Calculated properties

| Crystal | Space group | Case | Theory | Remark | Result |
|---|---|---|---|---|---|
| Ti3Ru2Al3 | Pmm2 | +1.6% uniaxial strain along [100] | DFT-PBEsol | doubtful: the run may have ended in a false, metastable or unconverged electronic or spin state | magnetization M 0.0 μB/atom |
| tetragonal CoPtNi2Al4 | I4/mmm | (001) plane strained biaxially by -1.5% | SevenNet-l3i5 (machine-learned potential) | - | strain energy per atom 1.110 meV/atom; half-trace of the in-plane stress tensor (compression negative) -0.857 GPa |